First-principles data

We ran r2SCAN on Heusler LuNi₂Sn (Fm3̄m, cubic) and found that its density is 10.66 g/cm³, its energy above competing phases is 45 meV/atom, its cohesive energy is 4.66 eV/atom and its states at Fermi level is 0.59 per eV per atom.

We ran r2SCAN on orthorhombic Li₂H₂SeS (Pmc2₁, orthorhombic) and found that its density is 2.06 g/cm³, its energy above competing phases is 2 meV/atom and its cohesive energy is 3.02 eV/atom.

We ran r2SCAN+rVV10 on tetragonal KAgF₂ (I4₁/amd, tetragonal) and found that its density is 4.70 g/cm³ and its cohesive energy is 3.51 eV/atom.

When monoclinic FeMo₂O₇ (C2/c, monoclinic) is calculated with r2SCAN+U, the density is 3.12 g/cm³ and the energy above competing phases is 31 meV/atom.

Experiment gives Ag2ZnSiS4 (Pc) a density of 4.366 g/cm³ (monoclinic, calculated from X-ray cell). When wurtzite-kesterite Ag₂ZnSiS₄ is calculated with r2SCAN, the density is 4.36 g/cm³ and the energy above competing phases is -16 meV/atom.

When trigonal Na₆O(SO₃)(SO₄) (P3m1, trigonal) is calculated with r2SCAN, the density is 2.47 g/cm³, the energy above competing phases is 78 meV/atom and the cohesive energy is 3.95 eV/atom.

When monoclinic dysprosium metaborate (DyB₃O₆) (C2, monoclinic) is calculated with r2SCAN+rVV10, the density is 4.39 g/cm³.

We ran r2SCAN on LuNi4PbB (F-43m) and found that its density is 10.04 g/cm³, its energy above competing phases is 383 meV/atom, its cohesive energy is 4.60 eV/atom and its states at Fermi level is 0.56 per eV per atom.

When rhombohedral Rb₂Zn(CO₃)₂ (R3̄m, rhombohedral) is calculated with r2SCAN, the density is 4.10 g/cm³, the energy above competing phases is 35 meV/atom and the cohesive energy is 4.91 eV/atom.

When rhombohedral Fe₈N₇ (R3m, rhombohedral) is calculated with r2SCAN, the density is 5.60 g/cm³, the energy above competing phases is 82 meV/atom, the cohesive energy is 4.78 eV/atom and the states at Fermi level is 0.30 per eV per atom.

We ran PBE on hexagonal YbPdAs (P6₃/mmc, hexagonal) and found that its density is 9.42 g/cm³, its energy above competing phases is 26 meV/atom, its cohesive energy is 3.78 eV/atom and its states at Fermi level is 1.66 per eV per atom.

We ran r2SCAN on NbRhBe4 (Cmmm) and found that its density is 5.99 g/cm³, its cohesive energy is 4.82 eV/atom and its states at Fermi level is 0.52 per eV per atom.

When CsCl-type ThBi is calculated with PBE, the density is 11.94 g/cm³, the energy above competing phases is 26 meV/atom, the cohesive energy is 4.95 eV/atom and the states at Fermi level is 1.25 per eV per atom.

We ran r2SCAN+U+rVV10 on tetragonal LiV₂F₆ (P4₂/mnm, tetragonal) and found that its density is 3.71 g/cm³, its energy above competing phases is -22 meV/atom and its states at Fermi level is 0.25 per eV per atom.

Experiment gives Ag2CdGeS4 (Pmn21) a density of 4.8334 g/cm³ (orthorhombic, Pmn2_1, X-ray density). We ran r2SCAN on wurtz-stannite Ag₂CdGeS₄ and found that its density is 4.78 g/cm³, its energy above competing phases is -10 meV/atom and its cohesive energy is 3.26 eV/atom.

We ran r2SCAN on cubic Na₂CrOsO₆ (Fm3̄m, cubic) and found that its density is 5.91 g/cm³, its energy above competing phases is 67 meV/atom, its cohesive energy is 4.79 eV/atom and its states at Fermi level is 0.34 per eV per atom.

Experiment gives As2O3 (cubic, Fd-3m) a density of 3.87 g/cm³. We ran r2SCAN+D4 on As2O3 (P21212) and found that its density is 3.44 g/cm³ and its energy above competing phases is 46 meV/atom.

When triclinic ZnTaO₃F (P1̄, triclinic) is calculated with r2SCAN+rVV10, the density is 7.52 g/cm³, the energy above competing phases is 13 meV/atom and the cohesive energy is 6.01 eV/atom.

We ran r2SCAN+rVV10 on Cs2Mn3Se4 (Ibam) and found that its density is 4.77 g/cm³, its energy above competing phases is -88 meV/atom and its cohesive energy is 3.76 eV/atom.

We ran r2SCAN+rVV10 on hexagonal Y₂Ni₂I (P6₃/mmc, hexagonal) and found that its density is 6.16 g/cm³, its energy above competing phases is 2 meV/atom, its cohesive energy is 4.71 eV/atom and its states at Fermi level is 0.84 per eV per atom.

When rhombohedral Sr₂Au₆Zn₃ (R3̄c, rhombohedral) is calculated with r2SCAN, the density is 11.45 g/cm³, the energy above competing phases is -29 meV/atom, the cohesive energy is 3.19 eV/atom and the states at Fermi level is 0.33 per eV per atom.

When Fe3PtN (Pm-3m) is calculated with r2SCAN+rVV10, the density is 11.09 g/cm³, the energy above competing phases is -25 meV/atom, the cohesive energy is 5.38 eV/atom and the states at Fermi level is 0.65 per eV per atom.

We ran r2SCAN on cubic Hf₆Ni₈Ir₈Si₇ (Fm3̄m, cubic) and found that its density is 13.70 g/cm³, its energy above competing phases is -2 meV/atom, its cohesive energy is 6.57 eV/atom and its states at Fermi level is 0.31 per eV per atom.

When Cs4Co2Al2O9 (P-3) is calculated with r2SCAN+U, the density is 4.04 g/cm³ and the energy above competing phases is 83 meV/atom.